[r2SCAN] delta-Ni₃Sb: ΔHf = -0.1 eV atom⁻¹; vs experiment: formation enthalpy -75.3 kJ/mol (δ)
[r2SCAN] Zn₃Al₂S₆ (space group No. 146): ΔHf = -1.1 eV atom⁻¹
[r2SCAN+rVV10] Er₃CuSnS₇ (space group No. 173): ΔHf = -1.7 eV atom⁻¹
[PBEsol] 2H delafossite copper aluminum dioxide: ΔHf = -2.1 eV atom⁻¹
[PBEsol] Sr₇Mg₁₆NiP₁₆ (space group No. 8): ΔHf = -0.9 eV atom⁻¹
[r2SCAN] SrPt₂As₂ (space group No. 14): ΔHf = -0.9 eV atom⁻¹
[r2SCAN] potassium pentavanadate (space group No. 157): ΔHf = -2.5 eV atom⁻¹
[PBEsol] Heusler MgNi₂In: ΔHf = -0.2 eV atom⁻¹